Computed values

| crystal | symmetry | case | method | remark | ω_max(Γ) [1/cm] |
|---|---|---|---|---|---|
| MnSnGe | P4/nmm | - | SevenNet-0 (machine-learned potential) | not the ground state; without LO-TO splitting | 225 |
| WMoC | P2_12_12 | - | PET-MAD-S 1.6 (machine-learned potential) | without LO-TO splitting | 691 |
| HgZn2Se3 | Imm2 | - | PBEsol | without LO-TO splitting | 223 |
| YAgF4 | R-3m | - | PBE | without LO-TO splitting | 416 |
| Mo3SSe3Te2 | Cm | - | MACE-MPA-0+D3(BJ) (machine-learned potential) | without LO-TO splitting | 370 |
| Hf2ZrTiN4 | C2/m | - | PBEsol | without LO-TO splitting | 568 |
| boron nitride (BN) | Fmm2 | 2D sheet, 3 layers | rev-vdW-DF2 | without LO-TO splitting | 1351 |
| CdInAlO4 | R3m | - | PBE | without LO-TO splitting | 649 |
| TiAlC2 | R-3m | - | PBE | without LO-TO splitting | 675 |
| In3Ga3Se4Te2 | Cm | - | PET-MAD-S 1.6+D3(BJ) (machine-learned potential) | without LO-TO splitting | 292 |
| HfZrNbN3 | I4mm | - | PET-OMat-S (machine-learned potential) | without LO-TO splitting | 551 |
| Ru2CoAl3 | Cmmm | - | SevenNet-0 (machine-learned potential) | without LO-TO splitting | 304 |
| Zn5S3Te2 | C2 | - | Stillinger-Weber (force field) | without LO-TO splitting | 439 |
| GdY2N3 | P-3m1 | - | SevenNet-l3i5+D3(BJ) (machine-learned potential) | without LO-TO splitting | 544 |
| Co2Cu | I4/mmm | - | MEAM (force field) | without LO-TO splitting | 226 |
| MoGeSi | I4mm | - | PET-OMAD-S (machine-learned potential) | without LO-TO splitting | 346 |